With rev-vdW-DF2, we obtain for an ordered monolayer of the alcohol C18H38O (R-OH → RO* + H*, R = octadecyl, H* on a surface anion) on bare rutile SnO2(110) (2.33 molecules per nm², 1 per cell) (remark: this kind of calculation missed its lab check; sensitive to the slab's thickness; such changes were mostly too negative) a change in work function on coating (the step in the vacuum level, with no band bending) of -1.24 eV.
Calculations on a 3-atom Mg cluster on α-cristobalite SiO2(101) with 2.4 OSiMe3 and 2.4 OH per nm² (unreacted with the surface) with rev-vdW-DF2 (remark: the same calculation in r2SCAN+rVV10 missed its lab check; may include a change of the surface itself; an atom lies within the surface; the flat form isn't level) yield an energy of the heaped or upright form less the flat-lying form of -0.19 eV.
With RPBE, we obtain for Ni3Sn4 intermetallic (No. 12) (Ni3Sn4-type structure, axes b < c < a, β = 105°, in shear on (100) along [010], other stresses relaxed) a true shear stress (at 21% shear strain) of 7.07 GPa, a true shear stress (at 23.3% shear strain) of 7.27 GPa, a true shear stress (at 24.5% shear strain) of 7.24 GPa, a true shear stress (at 25.4% shear strain) of 7.14 GPa, a true shear stress (at 26.2% shear strain) of 5.39 GPa and a true shear stress (at 28% shear strain) of 3.98 GPa.
Calculations on a ferroelectric o-phase (Pca21) ZrO2 (001) layer between two grounded W (110) contacts (8 cation planes thick, bcc W strained to fit the film, abrupt single-domain model, polarization counted from cubic fluorite, with 1/2 O removed and 1/2 N added for each outermost cation at its top interface, polarized toward the top interface, at the interface that the polarization points away from) with r²SCAN+rVV10 (remark: not checked against measurements) yield an areal density of contacts from the film's O to the electrode's W of 17.5 per nm², a shortest length of contacts from the film's O to the electrode's W of 2.04 Å, a mean length of contacts from the film's O to the electrode's W of 2.16 Å, an areal density of contacts from the film's Zr to the electrode's W of 28.8 per nm², a shortest length of contacts from the film's Zr to the electrode's W of 2.97 Å and a mean length of contacts from the film's Zr to the electrode's W of 3.44 Å.